DFT results

[MACE-MPA-0 (machine-learned potential)] ordered MgSi0.5Ge0.5As2 in I-4, #82: modulus of rigidity (Hill average) = 22.13 GPa, Young's modulus (Voigt–Reuss–Hill average) = 59.22 GPa, C11 = 93.42 GPa, C12 = 57.37 GPa, C13 = 52.55 GPa, C33 = 59.88 GPa
[rVV10] LuScS2BrCl in Pmm2, #25: modulus of rigidity (Hill average) = 20.28 GPa, Young's modulus (Voigt–Reuss–Hill average) = 50.03 GPa, Poisson's ratio from the Hill-averaged bulk and shear moduli = 0.234
[PET-OMat-S+D3(BJ) (machine-learned potential)] Cd6S5Se in C222: modulus of rigidity (Hill average) = 16.51 GPa, Young's modulus (Voigt–Reuss–Hill average) = 45.18 GPa, Poisson's ratio from the Hill-averaged bulk and shear moduli = 0.369, polycrystalline longitudinal sound velocity = 4.020 km s⁻¹, transverse elastic wave velocity in the polycrystal = 1.833 km s⁻¹, θD^el = 208.3 K
[MACE-MPA-0 (machine-learned potential)] RbKLiAs in P21/m, #11: modulus of rigidity (Hill average) = 6.81 GPa, Young's modulus (Voigt–Reuss–Hill average) = 17.78 GPa, Poisson's ratio from the Hill-averaged bulk and shear moduli = 0.305, polycrystalline longitudinal sound velocity = 3.044 km s⁻¹, transverse elastic wave velocity in the polycrystal = 1.613 km s⁻¹, θD^el = 167.8 K
[PET-OMat-S (machine-learned potential)] CsRbK2ZnSb2 in R3m, #160: modulus of rigidity (Hill average) = 2.68 GPa, Young's modulus (Voigt–Reuss–Hill average) = 7.41 GPa, C11 = 18.37 GPa, C12 = 5.32 GPa, C13 = 6.06 GPa, C33 = 22.92 GPa
[PBEsol] CoZn3Te4 in P-42m, #111: modulus of rigidity (Hill average) = 23.12 GPa, Young's modulus (Voigt–Reuss–Hill average) = 60.36 GPa, C11 = 72.75 GPa, C12 = 42.73 GPa, C13 = 41.33 GPa, C33 = 69.69 GPa
[SevenNet-0 (machine-learned potential)] CuGaSi2O6 in R32, #155: modulus of rigidity (Hill average) = 43.14 GPa, Young's modulus (Voigt–Reuss–Hill average) = 121.3 GPa, C11 = 312.2 GPa, C12 = 256.2 GPa, C13 = 118.7 GPa, C33 = 342.6 GPa
[PET-MAD-S 1.6 (machine-learned potential)] ordered HgGeP1.5Sb0.5 in C2, #5: modulus of rigidity (Hill average) = 30.12 GPa, Young's modulus (Voigt–Reuss–Hill average) = 78.03 GPa, Poisson's ratio from the Hill-averaged bulk and shear moduli = 0.295, polycrystalline longitudinal sound velocity = 4.003 km s⁻¹, transverse elastic wave velocity in the polycrystal = 2.158 km s⁻¹, θD^el = 247.2 K
[PET-MAD-S 1.6 (machine-learned potential)] ordered GaP0.6As0.2Sb0.2 in R3m, #160: modulus of rigidity (Hill average) = 42.22 GPa, Young's modulus (Voigt–Reuss–Hill average) = 104.9 GPa, C11 = 128.8 GPa, C12 = 39.67 GPa, C13 = 32.12 GPa, C33 = 146.1 GPa
[PET-OMat-S+D3(BJ) (machine-learned potential)] GeBiTe3 in R-3, #148: modulus of rigidity (Hill average) = 13.27 GPa, Young's modulus (Voigt–Reuss–Hill average) = 33.86 GPa, C11 = 53.26 GPa, C12 = 15.62 GPa, C13 = 17.16 GPa, C33 = 29.08 GPa
[PET-OMat-S (machine-learned potential)] Ti8Si5C in I-4: modulus of rigidity (Hill average) = 73.25 GPa, Young's modulus (Voigt–Reuss–Hill average) = 185.7 GPa, C11 = 301.1 GPa, C12 = 66.69 GPa, C13 = 58.41 GPa, C33 = 238.3 GPa
[PBEsol] SnSi5 in I-4m2, #119: modulus of rigidity (Hill average) = 51.18 GPa, Young's modulus (Voigt–Reuss–Hill average) = 127.0 GPa, C11 = 158.3 GPa, C12 = 30.94 GPa, C13 = 55.54 GPa